Simulation summary

Q: What does r2SCAN and r2SCAN+rVV10 give for CaAg2SnSe4 in I222?
A: The static dielectric constant is 15.2.

Q: What does r2SCAN+U and HSE06 give for Ba3Cr2MoO9 in P6_3/mmc?
A: The static dielectric constant is 19.3.

Q: What does r²SCAN give for MgZn3(CO3)4 in R-3?
A: The static dielectric constant is 8.8.

Task: estimate the PBEsol+U result for SrCuO2 in Cmcm.
Answer: static dielectric constant 13.7

Task: estimate the r2SCAN and r2SCAN+rVV10 result for Ba3Te2S in P-3m1.
Answer: static dielectric constant 12.0

Q: What does r²SCAN give for Ga2SeS2 in Cc?
A: The static dielectric constant is 9.6.

Q: What does r²SCAN give for Mg2Si2As3P in C2?
A: The static dielectric constant is 10.7.

Q: What does r²SCAN give for ilmenite-type CuVO3 in R-3?
A: The static dielectric constant is 36.5.

Task: estimate the r²SCAN result for InGaF6 in R-3.
Answer: static dielectric constant 6.0

Task: estimate the r²SCAN result for Cu3VTeS3 in R3m.
Answer: static dielectric constant 8.2

Task: estimate the r²SCAN result for MgZnS2 in Pna21.
Answer: static dielectric constant 7.4

Q: What does r2SCAN+U and HSE06 give for NiGeO3 in R-3?
A: The static dielectric constant is 10.5.

Task: estimate the r²SCAN result for LuTa7O19 in P-6c2.
Answer: static dielectric constant 40.6

Q: What does r2SCAN and HSE06 give for manganese dicyanamide in P4_2/mnm?
A: The static dielectric constant is 4.5.

Q: What does r²SCAN give for AgAsO4 in C2/c?
A: The static dielectric constant is 7.3.

Q: What does r2SCAN+U and HSE06 give for CaZnVF6 in P-31c?
A: The static dielectric constant is 6.0.

Task: estimate the r2SCAN and r2SCAN+rVV10 result for Ba2Cu2ZrSe5 in C2/m.
Answer: static dielectric constant 30.8

Task: estimate the r2SCAN and r2SCAN+rVV10 result for B2 barium telluride.
Answer: static dielectric constant 22.8

Q: What does r2SCAN and r2SCAN+rVV10 give for chalcopyrite cadmium tin phosphide in I-42d?
A: The static dielectric constant is 13.3.
In the lab, it shows a static permittivity of 11.8 (chalcopyrite, 300 K, unpolarized, infrared).

Q: What does r²SCAN give for Ba4InNbO8 in Cmmm?
A: The static dielectric constant is 25.9.

Task: estimate the r²SCAN result for Ba3InCl3F6 in P63/m.
Answer: static dielectric constant 8.6

Task: estimate the r2SCAN+U and HSE06 result for vanadium(III) phosphate in Pnma.
Answer: static dielectric constant 7.7

Q: What does r²SCAN give for scandium carbodiimide in C2/m?
A: The static dielectric constant is 14.6.

Q: What does r²SCAN give for YGaTeO6 in P-31c?
A: The static dielectric constant is 12.4.